First-principles data

Formula & Symmetry & System & Theory & Remark & Result \\
\hline
amorphous In-Zn oxide (In:Zn = 2:1) & - & In atom (neighbours O at 2.15, 2.19, 2.20 and 2.20 Å; H at 1.74 Å; nearest metal Zn at 3.08 Å; 1.74 Å from the defect) at an O vacancy with one H 3.7 Å away (charge -1; as H on metal; the missing O was bonded to 1 In and 2 Zn; the metals nearest to the vacant site are Zn at 1.7 Å, In at 1.8 Å, Zn at 1.8 Å, Zn at 3.0 Å and In at 3.4 Å) & r2SCAN & such values missed their lab check, which had only other elements; a learned potential made the glass; it may ionize in a larger cell; metals trap two of the electrons, and in HSE06 such forms are almost never as stable as charge +1 & QCC C_Q for In-115 -299 MHz; EFG asymmetry parameter η 0.37 \\
monoclinic YAl$_{3}$N$_{4}$ & Cm, monoclinic & Rh substitutional on Al ($\mathrm{Rh_{Al}}$), an ordered alloy, on the 2a site with 4 N neighbours at a mean 1.95 Å & r2SCAN with HSE06 band edges & - & zero-phonon energy for electron capture at a centre of charge +1 2.21 eV; lattice relaxation energy for electron capture by the +1 charge state 0.60 eV; average vibrational quantum for electron capture by a centre of charge +1 71 meV; Huang–Rhys factor S (lower bound, electron capture, q = +1) 8.4; classical electron capture barrier for charge state +1 1.08 eV; luminescence band width at 300 K for capture of an electron by the defect with charge +1 0.52 eV \\
C on O's site with added H near the interface of amorphous HfO2 on amorphous InGaZnO4 & - & 0.9 Å into the amorphous InGaZnO4 from interface 1 & HSE06 & one site in one model; one charge is only metastable; includes a wider rearrangement of the stack; this method missed its lab check & (+1/0) charge transition level above the a-InGaZnO$_{4}$ VBM 3.83 eV \\
silicon (amorphous, hydrogenated, 10 at.% H, cell formula H$_{12}$Si$_{108}$) & - & reaction Si-Si + H2S → Si-SH + H-Si of one molecule with one Si-Si bond, at one 2.29 Å bond picked as typical, with the attacked Si bonded to 1 H and 3 Si, and the leaving Si to 4 Si at angles of 103°, 113° and 123° to the bond & transition-state theory on r2SCAN+rVV10 & not checked against measurements; a learned potential made the glass; the attacked bond doesn't fully break; no tunnelling or back reaction & decadic logarithm of the kinetic prefactor in s⁻¹ with the zero-point vibrational term at 25 °C 14.6; log10 of the rate constant in s⁻¹ from the pre-reaction complex at 400 °C 2.6; decadic logarithm of the kinetic prefactor in s⁻¹ with the zero-point vibrational term at 400 °C 13.4; log10 of the rate constant in s⁻¹ from the pre-reaction complex at 900 °C 6.9; decadic logarithm of the kinetic prefactor in s⁻¹ with the zero-point vibrational term at 900 °C 13.1 \\
O$_{3}$* → O$_{2}$* + O* on Ir(211) precovered with 1.8 CH$_{2}$CHCH$_{2}$/nm² & - & 1.09 nm² cell & harmonic transition-state theory on RPBE//rev-vdW-DF2 & a stray imaginary mode, so a lower structure may lie near; an adsorbed state may be short-lived; it may split as it lands; no saddle, as the path falls straight to the products & log10(k$_{1}$/s⁻¹), forward step, T = 200 °C 12.1; log10(k$_{1}$/s⁻¹), forward step, T = 300 °C 12.1; log10(k$_{1}$/s⁻¹), forward step, T = 400 °C 12.1 \\
reaction Ru(cymene)(tmm)* → Ru(cyclo[C(CH(CH3)2)CHCHC(CH2)CHCH])(tmm)* + H* on Ru(0001) precovered with 7.5 O per nm² & - & 1.59 nm² cell, cymene: p-cymene, tmm: trimethylenemethane & r2SCAN+rVV10//rev-vdW-DF2 & the same calculation in rev-vdW-DF2 missed its lab check on clean surfaces' barriers; the barrier may be too high, as the path starts above the reactants' lowest state & reaction barrier measured from the adsorbed reactant 0.65 eV; TS energy shift, covered minus clean surface, gas-referenced 0.67 eV \\
amorphous SiO2 with 4.1 OH per nm² & - & band of the antisymmetric C-H stretch of CH3 bonded to O (2 modes per cell) at the reacting site after the step O-H* + SiMe3(OMe) → O-SiMe2(OMe)* + CH4, 1.5 nm² cell & r2SCAN+rVV10 & such values missed their lab check in r2SCAN+rVV10; one small patch, and a learned potential made the glass; the product may have lower forms & harmonic wavenumber of the lowest mode in the band 3092 cm^-1; position of the band's highest-lying mode in the harmonic approximation 3116 cm^-1; harmonic wavenumber for polarization perpendicular to the surface 3093 cm^-1; infrared absorption wavenumber (harmonic approx., in-plane field) 3108 cm^-1 \\
amorphous HfO2 with 6.7 F per nm² & - & surface Hf atom (bonded to 7 O, and to O of the adsorbate; 4.6 Å below the adsorbate-free surface's top heavy atom) beside reacted HCOOH (split into CHO2 (on Hf) and H (on O)), coverage 0.84 per nm² & r2SCAN ΔSCF on r2SCAN+rVV10 geometries & its lab check passed, but had no case like this; one small patch, and a learned potential made the glass; the surface is metastable, as it has a lower form; other products may be lower; less sure for a transition metal in a compound & Hf 4f7/2 binding energy shift relative to the substrate peak -0.15 eV; initial-state component of the Hf 4f7/2 binding energy shift with respect to the substrate line -0.16 eV; core-hole screening contribution to the Hf 4f7/2 BE shift relative to the substrate signal 0.01 eV \\
wurtzite GaN & P63mc & Mn on Ga's site next to P on N's site, charge +1, spin 3/2, about Cs symmetry, nucleus: Mn with 3 N at 1.88 to 1.89 Å and 1 P at 2.21 Å, part of the defect and with the most spin & HSE06 & - & Voronoi spin population of the atom 3.176 electrons; atomic s spin population ρ$_{s}$ (PAW sphere) 0.026 electrons; p-orbital spin population in the atom's PAW sphere 0.028 electrons; integrated d spin density inside the atomic PAW sphere 3.065 electrons \\
diamond-cubic germanium & Fd-3m, cubic & Al–Al complex ($\mathrm{Al_{Ge}}$–$\mathrm{Al_{Ge}}$), net spin 0 μB at charge 0 and 1 μB at charge -1 & HSE06 & the pair isn't bound at some charges; one charge would lose its carrier to a band & mass-weighted lattice relaxation ΔQ between the 0 and -1 charge states 1.33 amu^½ Å; largest single-atom relaxation between charge states 0 and -1 0.08 angstrom \\
in-diffusion of N at ferromagnetic Ni(111) & - & 2.1 N atoms/nm², from its most stable site up to 2.15 Å deep to that 2.15 to 4.3 Å deep & BEEF-vdW + harmonic transition-state theory on rescaled rev-vdW-DF2 geometries and vibrations & the same calculation in rev-vdW-DF2 missed its lab check & lg(k/s⁻¹) at 200 °C -7.0; lg(k/s⁻¹) at 300 °C -3.5; lg(k/s⁻¹) at 400 °C -1.1 \\
O_i near the a-Al$_{2}$O$_{3}$/a-InGaZnO$_{4}$ interface & - & 0.9 Å into the amorphous Al2O3 from interface 2, bonded to 2 O at charge +2, bonded to 3 Al at charge -2 & HSE06 & one site in one model; not converged with the cell's size; its depth differs with its charge; this method missed its lab check & (+1/0) charge transition level above the a-InGaZnO$_{4}$ VBM 1.30 eV; (+1/0) charge transition level below the CBM of amorphous InGaZnO$_{4}$ 1.33 eV; (+1/0) charge transition level above the a-Al$_{2}$O$_{3}$ VBM 1.13 eV; (+1/0) charge transition level below the CBM of amorphous Al$_{2}$O$_{3}$ 4.30 eV \\